| crystal | space group | case | theory | result |
|---|---|---|---|---|
| NbSSe | - | freestanding sheet, same cell size and shape as MoSSe | LDA | mean distance to the nearest neighbour 2.452 Å; height between the outermost atoms 3.321 Å; mean distance from the Nb site to its 6 nearest neighbours 2.476 Å |
| Sc3RuIr2P3 | Amm2, #38 | biaxially strained by +2% in the (010) plane, cell otherwise fixed | GGA-PBEsol | mean distance to the nearest neighbour 2.529 Å; shortest distance from P to its first shell of neighbours 2.452 Å; longest distance from P to its first shell of neighbours 2.751 Å |
| Al3PAs2 | P3m1, #156 | biaxially strained by +1.5% in the (0001) plane, cell otherwise fixed | GGA-PBEsol | mean distance to the nearest neighbour 2.435 Å; shortest distance from P to its first shell of neighbours 2.384 Å; longest distance from P to its first shell of neighbours 2.436 Å |
| zirconium chloronitride (ZrNCl) | - | freestanding sheet, +1.2% in-plane biaxial strain | GGA-PBEsol | mean distance to the nearest neighbour 2.294 Å; height between the outermost atoms 5.554 Å; shortest distance from N to its first shell of neighbours 2.138 Å; longest distance from N to its first shell of neighbours 2.154 Å |
| La2MoSbSe2 | P-4m2, #115 | same cell size and shape as La2MoSbTe2 | GGA-PBE | mean distance to the nearest neighbour 3.023 Å; mean distance from the Se site to its 4 nearest neighbours 3.065 Å |
| In6TeS5 | - | freestanding sheet, uniaxially strained by +0.75% along a shortest lattice vector | GGA-PBEsol | mean distance to the nearest neighbour 2.544 Å; height between the outermost atoms 5.489 Å; shortest distance from S to its first shell of neighbours 2.509 Å; longest distance from S to its first shell of neighbours 2.535 Å; transverse strain in the plane -0.209 % |
| NbSnTe4 | P3m1, #156 | biaxially strained by +1.5% in the (0001) plane, cell otherwise fixed | rVV10 | mean distance to the nearest neighbour 2.940 Å; shortest distance from Te to its first shell of neighbours 2.894 Å; longest distance from Te to its first shell of neighbours 2.989 Å |
| Sn2SrCaHf4O12 | I4/mmm | on the lattice of Sn2SrCaTi4O12 | LDA | mean distance to the nearest neighbour 2.055 Å; mean distance from the Hf site to its 6 nearest neighbours 1.930 Å |
| RuCoGeSi | P4mm, #99 | same cell size and shape as RuIrGeSi | GGA-PBEsol | mean distance to the nearest neighbour 2.534 Å; mean distance from the Co site to its 13 nearest neighbours 2.695 Å |
| SnGeSb4Te8 | - | sheet, +4% biaxial strain in its plane | GGA-PBEsol | mean distance to the nearest neighbour 3.008 Å; height between the outermost atoms 10.46 Å; shortest distance from Ge to its first shell of neighbours 3.010 Å; longest distance from Ge to its first shell of neighbours 3.019 Å |
| Si5CGe4 | Imm2, #44 | biaxially strained by +1.5% in the (001) plane, cell otherwise fixed | GGA-PBEsol | mean distance to the nearest neighbour 2.219 Å; shortest distance from Si to its first shell of neighbours 1.921 Å; longest distance from Si to its first shell of neighbours 2.401 Å |
| PdNiGe2 | P21/m, #11 | biaxially strained by +4.5% in the (010) plane, cell otherwise fixed | GGA-PBE | mean distance to the nearest neighbour 2.475 Å; shortest distance from Pd to its first shell of neighbours 2.575 Å; longest distance from Pd to its first shell of neighbours 3.089 Å |
| InGa2Sb2As | P3m1, #156 | biaxially strained by +1% in the (11-20) plane, cell otherwise fixed | GGA-PBEsol | mean distance to the nearest neighbour 2.635 Å; shortest distance from In to its first shell of neighbours 2.648 Å; longest distance from In to its first shell of neighbours 2.757 Å |
| NbWSe2Te2 | P3m1, #156 | under uniaxial strain of +3.6% in the [1-100] direction, other dimensions fixed | rev-vdW-DF2 | mean distance to the nearest neighbour 2.650 Å; shortest distance from Te to its first shell of neighbours 2.744 Å; longest distance from Te to its first shell of neighbours 2.822 Å |
| Cd2AsCl | R3m, #160 | biaxially strained by +2.4% in the (0001) plane, cell otherwise fixed | GGA-PBEsol | mean distance to the nearest neighbour 2.628 Å; shortest distance from Cl to its first shell of neighbours 2.822 Å; longest distance from Cl to its first shell of neighbours 3.026 Å |
| LiCuAl2 | Fm-3m, #225 | same cell size and shape as LiPdAl2 | GGA-PBEsol | mean distance to the nearest neighbour 2.619 Å; mean distance from the Cu site to its 8 nearest neighbours 2.619 Å |
| manganese monoarsenide (MnAs) | P63/mmc, #194 | same cell size and shape as MnSb | r²SCAN | mean distance to the nearest neighbour 2.801 Å; mean distance from the As site to its 6 nearest neighbours 2.801 Å |
| AlInGa2O6 | P-3m1, #164 | biaxially strained by +1% in the (0001) plane, cell otherwise fixed | GGA-PBEsol | mean distance to the nearest neighbour 1.973 Å; shortest distance from Ga to its first shell of neighbours 1.873 Å; longest distance from Ga to its first shell of neighbours 2.001 Å |
| MgHgS2 | P-4m2 | on the lattice of CdHgS2 | GGA-PBE | mean distance to the nearest neighbour 2.553 Å; mean distance from the Mg site to its 4 nearest neighbours 2.525 Å |
| WMo2S6 | - | freestanding sheet, +2.4% in-plane biaxial strain | GGA-PBE | mean distance to the nearest neighbour 2.430 Å; height between the outermost atoms 3.081 Å; shortest distance from S to its first shell of neighbours 2.429 Å; longest distance from S to its first shell of neighbours 2.434 Å |
| cobalt diselenide (CoSe2) | Pa-3, #205 | same cell size and shape as CoTe2 | GGA-PBEsol | mean distance to the nearest neighbour 2.554 Å; mean distance from the Se site to its 3 nearest neighbours 2.570 Å |
| SnGeSi2O8 | Imm2, #44 | biaxially strained by +2% in the (010) plane, cell otherwise fixed | GGA-PBEsol | mean distance to the nearest neighbour 1.827 Å; shortest distance from O to its first shell of neighbours 1.779 Å; longest distance from O to its first shell of neighbours 2.043 Å |
| Ba2TiSnO6 | Fm-3m, #225 | same cell size and shape as Ba2ZrSnO6 | GGA-PBE | mean distance to the nearest neighbour 2.245 Å; mean distance from the Ti site to its 6 nearest neighbours 2.047 Å |
| CaMnTe2 | C2/m | -2.25% uniaxial strain along [010], other dimensions held | GGA-PBE | mean distance to the nearest neighbour 2.959 Å; shortest distance from Mn to its first shell of neighbours 2.897 Å; longest distance from Mn to its first shell of neighbours 2.972 Å |